Calculated properties

| crystal | case | functional | remark | solute-induced change in the work of separation per solute atom in the Rice-Wang model, solute staying where cleavage leaves it (negative = embrittling) [eV] | W_sep(segregated) − W_sep(clean), as-cleaved solute position [J/m2] |
|---|---|---|---|---|---|
| Ge at the Σ13 (510)[001] STGB in bcc Mo | one segregated atom for every 0.76 nm² of boundary | r2SCAN meta-GGA | only its sign was checked against measurements | -1.24 | -0.26 |